First-principles data

r2SCAN-D4/SMD//B3LYP-D4 gives the reaction S(O)2(OH)(OOH) + SiH2(OH)(SbH2) → H2SO4 + SiH2(OH)(OSbH2) in aqueous solution (undissociated molecules at 1 mol/L in pure water, no explicit solvent) (remark: checked against only a few measurements) a Gibbs energy of reaction at 25 °C of -428.9 kJ/mol. LC-ωPBE-D3(BJ)/SMD//B3LYP-D4 gives the aqueous reaction HF + Si(OH)3(SiF3) → SiF4 + SiH(OH)3 (undissociated molecules at 1 mol/L in pure water, no explicit solvent) (remark: checked against only a few measurements; the continuum hydrates HF too weakly) a Gibbs energy of reaction at 25 °C of -130.8 kJ/mol. ωB97M-V/C-PCM//B3LYP-D4 predicts that the aqueous reaction CH3C(O)OOH + SiF3(SiH2PH2) → CH3COOH + SiF3(OSiH2PH2) (undissociated molecules at 1 mol/L in pure water, no explicit solvent) (remark: checked against only a few measurements) has a Gibbs energy of reaction at 25 °C of -540.2 kJ/mol. ωB97M-V/SMD//B3LYP-D4 predicts that the reaction CH3C(O)OOH(aq) + SiF3(Ge(GeH3)3)(aq) → CH3COOH(aq) + SiF3(OGe(GeH3)3)(aq) (undissociated molecules at 1 mol/L in pure water, no explicit solvent) (remark: checked against only a few measurements) has a Gibbs energy of reaction at 25 °C of -451.7 kJ/mol and an electronic energy of reaction of -455.5 kJ/mol. r2SCAN-D4/SMD//B3LYP-D4 predicts that the aqueous reaction SiF3(SiH3) + HOCl → HCl + SiF3(OSiH3) (undissociated molecules at 1 mol/L in pure water, no explicit solvent) (remark: checked against only a few measurements) has a Gibbs energy of reaction at 25 °C of -444.6 kJ/mol. ωB97M-V/C-PCM//B3LYP-D4 gives the reaction H2O2 + SiCl(OH)2(NHSiH3) → SiH3(NH2) + SiCl(OH)2(OOH) in aqueous solution (undissociated molecules at 1 mol/L in pure water, no explicit solvent) (remark: checked against only a few measurements) a Gibbs energy of reaction at 25 °C of -9.9 kJ/mol. LC-ωPBE-D3(BJ)/SMD//B3LYP-D4 gives the aqueous reaction H14N6Si4 (SMILES N[Si]1(N)N[SiH2]N[SiH2]N[SiH2]N1) + H3PO4 → Si(NH2)2(OP(O)(OH)2)(NHSiH2NHSiH2NHSiH2NH2) (undissociated molecules at 1 mol/L in pure water, no explicit solvent) (remark: checked against only a few measurements) a Gibbs energy of reaction at 25 °C of -60.9 kJ/mol. DLPNO-CCSD(T)/CBS//B3LYP-D4 plus ωB97M-V/SMD solvation gives the reaction H2O2 + SiF(OH)(OSiH3)2 → SiF(OH)(OOH)(OSiH3) + SiH3(OH) in aqueous solution (undissociated molecules at 1 mol/L in pure water, no explicit solvent) (remark: checked against only a few measurements) a Gibbs energy of reaction at 25 °C of 35.6 kJ/mol. r2SCAN-D4/SMD//B3LYP-D4 predicts that the aqueous reaction HCl + Hf(OH)3(OHfF3) → HfF3Cl + Hf(OH)4 (undissociated molecules at 1 mol/L in pure water, no explicit solvent) (remark: checked against only a few measurements) has a Gibbs energy of reaction at 25 °C of -5.3 kJ/mol. ωB97M-V/SMD//B3LYP-D4 gives the aqueous reaction SiHF2(SiH3) + HOCl → HCl + SiHF2(OSiH3) (undissociated molecules at 1 mol/L in pure water, no explicit solvent) (remark: checked against only a few measurements) a Gibbs energy of reaction at 25 °C of -467.3 kJ/mol and an electronic energy of reaction of -472.6 kJ/mol. PBE0-D3(BJ)/SMD//B3LYP-D4 predicts that the aqueous reaction NH2OH + H15FOSi10 (SMILES O[Si]1(F)[SiH]2[SiH2][SiH]3[SiH2][SiH]([SiH2]2)[SiH2][SiH]1[SiH2]3) → H18FNO2Si10 (SMILES NO[Si](O)(F)[SiH]1[SiH2][SiH]2[SiH2][SiH2][SiH2][SiH]([SiH2]2)[SiH2]1) (undissociated molecules at 1 mol/L in pure water, no explicit solvent) (remark: checked against only a few measurements) has a Gibbs energy of reaction at 25 °C of -46.0 kJ/mol. ωB97M-V/SMD//B3LYP-D4 gives the reaction H2O2 + GeF(OH)(SiH3)2 → H2O + GeF(OH)(SiH3)(OSiH3) in aqueous solution (undissociated molecules at 1 mol/L in pure water, no explicit solvent) (remark: checked against only a few measurements) a Gibbs energy of reaction at 25 °C of -455.3 kJ/mol and an electronic energy of reaction of -468.3 kJ/mol. ωB97M-V/SMD//B3LYP-D4 gives the aqueous reaction Si(OH)3(N(CH3)(SiH3)) + H3PO4 → SiH3(NHCH3) + Si(OH)3(OP(O)(OH)2) (undissociated molecules at 1 mol/L in pure water, no explicit solvent) (remark: checked against only a few measurements) a Gibbs energy of reaction at 25 °C of -36.9 kJ/mol and an electronic energy of reaction of -39.7 kJ/mol. r2SCAN-D4/SMD//B3LYP-D4 predicts that the reaction HF + Ti(OH)(OSiH3)3 → SiH3(OH) + TiF(OH)(OSiH3)2 in aqueous solution (undissociated molecules at 1 mol/L in pure water, no explicit solvent) (remark: checked against only a few measurements; the continuum hydrates HF too weakly) has a Gibbs energy of reaction at 25 °C of -32.3 kJ/mol. PBE0-D3(BJ)/SMD//B3LYP-D4 predicts that the reaction H2O2(aq) + Si(OH)3(Ge(GeH3)3)(aq) → H2O(aq) + Si(OH)3(OGe(GeH3)3)(aq) (undissociated molecules at 1 mol/L in pure water, no explicit solvent) (remark: checked against only a few measurements) has a Gibbs energy of reaction at 25 °C of -430.0 kJ/mol. PBE0-D3(BJ)/SMD//B3LYP-D4 gives the aqueous reaction H2O + Si(OH)3(SiH(SiH3)2) → Si(OH)4 + SiH2(SiH3)2 (undissociated molecules at 1 mol/L in pure water, no explicit solvent) (remark: checked against only a few measurements) a Gibbs energy of reaction at 25 °C of -100.6 kJ/mol.